Calculated properties

DFT (r2SCAN) gives Ba15N32Ti16 [P4mm] a magnetization M of 0.0 Bohr magnetons per atom.
DFT (r2SCAN) gives CaKO4V [Pnma] a magnetization M of 0.0 Bohr magnetons per atom.
r²SCAN+rVV10 gives BaBi2O24Ru8 [R-3] a magnetization M of 0.0 Bohr magnetons per atom.
DFT (r2SCAN) predicts that Ba5Mg2O16Si4Sr [P3m1] has a magnetization M of 0.0 Bohr magnetons per atom.